Simulation summary

| Formula | Case | Method | Remark | Breaking Mo-C bond distance at the TS [Å] | Transition-state imaginary-mode wavenumber with immobile slab atoms, sign dropped [1/cm] | q_Bader(ads) at the TS [e] | ΔZPE‡ (forward) [eV] |
|---|---|---|---|---|---|---|---|
| the reaction Mo(CH2CHCH2)4* → Mo(CH2CHCH2)3* + CH2CHCH2* on Mo(110) precovered with 9.1 NH per nm² | 1.75 nm² cell | rev-vdW-DF2 | the layer has a lower arrangement that the search missed | 2.72 | 359 | -1.66 | -0.02 |